Calculated properties

InGaAl2Sb2As2 (space group Cm), +1.2% [010] uniaxial strain
functional: r²SCAN
energy relative to the unstrained cell: 1.068 meV/atom
uniaxial stress, positive in tension: 1.035 GPa

LaBiAl2O6 (space group R3), +2% biaxial strain parallel to (0001)
functional: r²SCAN
energy relative to the unstrained cell: 11.71 meV/atom
mean in-plane stress, positive in tension: 8.258 GPa

MgCdSTe (space group P3m1), +1% [0001] uniaxial strain
functional: GGA-PBEsol
energy relative to the unstrained cell: 0.474 meV/atom
uniaxial stress, positive in tension: 0.560 GPa

SrCO3 (space group R3m), -0.75% uniaxial strain along [0001]
functional: BEEF-vdW
energy relative to the unstrained cell: 0.201 meV/atom
uniaxial stress, positive in tension: -0.314 GPa